C<sub>12</sub>H<sub>4</sub>Br<sub>4</sub>O<sub>2</sub> (P2<sub>1</sub>/c) by r2SCAN+rVV10 -> valence-band separation E<sub>v1</sub> − E<sub>v2</sub> 0.00 eV
Cl4 In1 Tl1 Zn1 (P2<sub>1</sub>/m) by r2SCAN+rVV10 -> valence-band separation E<sub>v1</sub> − E<sub>v2</sub> 0.00 eV
LiIn3As2Se2 (P-4m2) by r2SCAN+rVV10 -> valence-band separation E<sub>v1</sub> − E<sub>v2</sub> 0.00 eV
Ru3 Sn2 Ta2 (R3m) by DFT-r2SCAN -> valence-band separation E<sub>v1</sub> − E<sub>v2</sub> 0.00 eV
C<sub>14</sub>H<sub>10</sub>O<sub>4</sub>S<sub>2</sub> (C2/c) by r2SCAN+rVV10 -> valence-band separation E<sub>v1</sub> − E<sub>v2</sub> 0.00 eV
CsNaSiS3 (P-1) by r2SCAN+rVV10 -> valence-band separation E<sub>v1</sub> − E<sub>v2</sub> 0.02 eV
Ce1 Cl6 Se4 (P-1) by r2SCAN+rVV10 -> valence-band separation E<sub>v1</sub> − E<sub>v2</sub> 0.08 eV
In2 Na2 S6 Zr1 (C2/m) by DFT-r2SCAN -> valence-band separation E<sub>v1</sub> − E<sub>v2</sub> 0.05 eV
C14H10Cl2Fe2O4Si (C2/c) by r2SCAN+rVV10 -> valence-band separation E<sub>v1</sub> − E<sub>v2</sub> 0.00 eV
SrCa2V2O8 (R-3) by DFT-r2SCAN -> valence-band separation E<sub>v1</sub> − E<sub>v2</sub> 0.00 eV
Hg2 In1 K1 S4 (I222) by r2SCAN+rVV10 -> valence-band separation E<sub>v1</sub> − E<sub>v2</sub> 0.10 eV
Ge2 Na3 Pa1 Se6 (C2/m) by r2SCAN+rVV10 -> valence-band separation E<sub>v1</sub> − E<sub>v2</sub> 0.38 eV